First-principles data

[DFT (r2SCAN)] Hg2SSe in P3m1, +2.4% biaxial strain in the (0001) plane: average volume per atom = 29 A^3/atom
[PET-MAD-S 1.6 (machine-learned potential)] tetragonal NbAlN in P4/nmm, #129: average volume per atom = 13 A^3/atom
[AM05] rhombohedral ordered Mg0.5Zn0.5O in R-3m, #166: average volume per atom = 10 A^3/atom
[DFT (PBEsol)] cubic K2BiNbO6 in Fm-3m, #225: average volume per atom = 13 A^3/atom
[PET-MAD-S 1.6 (machine-learned potential)] trigonal GaBPAs in P3m1, #156, -0.8% biaxial strain in the (0001) plane: average volume per atom = 17 A^3/atom
[rev-vdW-DF2] trigonal ordered Bi2Se0.5S0.5 in P-3m1, #164: average volume per atom = 30 A^3/atom
[MACE-MPA-0 (machine-learned potential)] tetragonal ordered Si0.75Sn0.25 in P-4m2, #115, -0.8% biaxial strain in the (001) plane: average volume per atom = 24 A^3/atom
[PET-MAD-S 1.6 (machine-learned potential)] rhombohedral ordered In0.75Ga0.25Sb in R3m, #160, +2.25% uniaxial strain along [0001]: average volume per atom = 34 A^3/atom